Simulation summary

Q: What does r2SCAN give for In3 N5 Y2 (#157)?
A: The mass density is 6.26 g/cm³, the E_compound − E_competing phases is 83 meV atom⁻¹, the E_coh per atom is 4.70 eV atom⁻¹ and the DOS(E_F) is 0.02 per eV per atom.